Calculated properties

gaseous GeH(CF3), name: hydrido(trifluoromethyl)germanium | ωB97M-V//ωB97X-D3(BJ) | germanium 4p content of the orbital vacated by vertical electron removal 48 % | germanium 4s content of the orbital vacated by vertical electron removal 19 % | fluorine 2p content of the orbital vacated by vertical electron removal 12 % | hydrogen 1s content of the orbital vacated by vertical electron removal 8 % | carbon 2p content of the orbital vacated by vertical electron removal 6 % | contribution from outside the free atoms' occupied shells to the orbital emptied by vertical ionisation 4 %
gaseous Ge(SiH3), name: (silyl)germanium | ωB97M-V//ωB97X-D3(BJ) | germanium 4p content of the orbital vacated by vertical electron removal 91 % | hydrogen 1s content of the orbital vacated by vertical electron removal 5 % | rms radius of the hole orbital for vertical ionization 1.8 Å
gaseous GeH(OMe), name: hydrido(methoxo)germanium | ωB97M-V//ωB97X-D3(BJ) | germanium 4p content of the orbital vacated by vertical electron removal 48 % | hydrogen 1s content of the orbital vacated by vertical electron removal 24 % | germanium 4s content of the orbital vacated by vertical electron removal 20 % | rms radius of the hole orbital for vertical ionization 1.7 Å
gaseous GeI, name: iodogermylidyne radical | ωB97M-V//ωB97X-D3(BJ) | germanium 4p content of the orbital vacated by vertical electron removal 83 % | iodine 5p content of the orbital vacated by vertical electron removal 13 % | rms radius of the hole orbital for vertical ionization 1.9 Å
gaseous GeH(GeH3), name: (germyl)hydridogermanium | ωB97M-V//ωB97X-D3(BJ) | germanium 4p content of the orbital vacated by vertical electron removal 72 % | germanium 4s content of the orbital vacated by vertical electron removal 14 % | hydrogen 1s content of the orbital vacated by vertical electron removal 10 % | contribution from outside the free atoms' occupied shells to the orbital emptied by vertical ionisation 4 % | rms radius of the hole orbital for vertical ionization 2.0 Å
gaseous Ge2H4, name: digermene | ωB97M-V//ωB97X-D3(BJ) | germanium 4p content of the orbital vacated by vertical electron removal 87 % | germanium 4s content of the orbital vacated by vertical electron removal 6 % | contribution from outside the free atoms' occupied shells to the orbital emptied by vertical ionisation 4 % | rms radius of the hole orbital for vertical ionization 1.9 Å
gaseous GeH2(NHMe2), name: (dimethylamine)dihydridogermanium | ωB97M-V//ωB97X-D3(BJ) | germanium 4p content of the orbital vacated by vertical electron removal 60 % | germanium 4s content of the orbital vacated by vertical electron removal 22 % | hydrogen 1s content of the orbital vacated by vertical electron removal 15 % | rms radius of the hole orbital for vertical ionization 1.7 Å
gaseous GeH2(CO), name: carbonyldihydridogermanium | ωB97M-V//ωB97X-D3(BJ) | germanium 4p content of the orbital vacated by vertical electron removal 54 % | germanium 4s content of the orbital vacated by vertical electron removal 20 % | hydrogen 1s content of the orbital vacated by vertical electron removal 14 % | carbon 2p content of the orbital vacated by vertical electron removal 5 % | oxygen 2p content of the orbital vacated by vertical electron removal 4 % | rms radius of the hole orbital for vertical ionization 1.7 Å
gaseous GeH(OH), name: hydrido(hydroxo)germanium | ωB97M-V//ωB97X-D3(BJ) | germanium 4p content of the orbital vacated by vertical electron removal 42 % | germanium 4s content of the orbital vacated by vertical electron removal 21 % | hydrogen 1s content of the orbital vacated by vertical electron removal 19 % | oxygen 2p content of the orbital vacated by vertical electron removal 14 % | rms radius of the hole orbital for vertical ionization 1.7 Å
gaseous GeHEt2, name: diethylhydridogermanium | ωB97M-V//ωB97X-D3(BJ) | germanium 4p content of the orbital vacated by vertical electron removal 70 % | carbon 2p content of the orbital vacated by vertical electron removal 10 % | germanium 4s content of the orbital vacated by vertical electron removal 9 % | hydrogen 1s content of the orbital vacated by vertical electron removal 7 % | rms radius of the hole orbital for vertical ionization 1.8 Å
gaseous GeMeCl, name: chloro(methyl)germanium | ωB97M-V//ωB97X-D3(BJ) | germanium 4p content of the orbital vacated by vertical electron removal 33 % | carbon 2p content of the orbital vacated by vertical electron removal 22 % | germanium 4s content of the orbital vacated by vertical electron removal 20 % | chlorine 3p content of the orbital vacated by vertical electron removal 17 % | rms radius of the hole orbital for vertical ionization 1.9 Å
gaseous GeBr, name: bromogermylidyne radical | ωB97M-V//ωB97X-D3(BJ) | germanium 4p content of the orbital vacated by vertical electron removal 85 % | bromine 4p content of the orbital vacated by vertical electron removal 11 % | rms radius of the hole orbital for vertical ionization 1.8 Å
gaseous GeMe2F, name: fluorodimethylgermanium | ωB97M-V//ωB97X-D3(BJ) | germanium 4p content of the orbital vacated by vertical electron removal 51 % | germanium 4s content of the orbital vacated by vertical electron removal 16 % | carbon 2p content of the orbital vacated by vertical electron removal 14 % | fluorine 2p content of the orbital vacated by vertical electron removal 6 % | hydrogen 1s content of the orbital vacated by vertical electron removal 6 % | contribution from outside the free atoms' occupied shells to the orbital emptied by vertical ionisation 4 %